Formula  Space group  Functional  Result
NbFe2B  Cmcm, orthorhombic  DFT-r2SCAN  density of states at the Fermi energy 0.62 per eV per atom
rosenhahnite (Ca3Si3O8(OH)2)  -  DFT-r2SCAN  C44 38.3 GPa; C55 53.7 GPa; C66 29.2 GPa; C14 1.2 GPa; C15 -4.5 GPa; C16 14.6 GPa
Ca2Co2B2P4O16(OH)2·4H2O  P-1, triclinic  r2SCAN+U  magnetization M 0.07 μB/atom
V11CrB8  P2/m, monoclinic  DFT-r2SCAN  shear elastic modulus 223 GPa; elastic modulus (E) 527 GPa; Poisson coefficient 0.18; ρ_calc 6.00 g/cm^3; bulk modulus (K) 275 GPa; universal anisotropy index A^U 0.04
Ca2Ni4ZnSn3  P-4m2, tetragonal  DFT-r2SCAN  mean Bader atomic volume of calcium 14.1 Å³; mean Bader atomic volume of nickel 17.6 Å³; mean Bader atomic volume of zinc 17.1 Å³; mean Bader atomic volume of tin 24.4 Å³
C18H18O4S2  C2, monoclinic  r2SCAN+rVV10  ΔE(VB1–VB2) 0.28 eV
Ba2Pd4InGe  P-3m1, trigonal  DFT-r2SCAN  nearest-neighbour Pd–Ge distance 2.65 angstrom; nearest-neighbour Pd–In distance 2.67 angstrom; nearest-neighbour Ba–Pd distance 3.18 angstrom
Sr3Sc2Si3O12  Ia-3d  DFT-HSE06  calculated energy gap 5.51 eV